r2SCAN+rVV10 predicts that ZnCO3·5H2O in P2_1/c has a net magnetic moment μ of 0.00 μB/atom.
SCAN predicts that Cu2O3 in Fdd2 has a net magnetic moment μ of 0.00 μB/atom.
PBEsol predicts that TiTaCo6 in Fm-3m has a net magnetic moment μ of 0.00 μB/atom.
r2SCAN predicts that Mg2ScN2H in P-3m1 has a net magnetic moment μ of 0.00 μB/atom.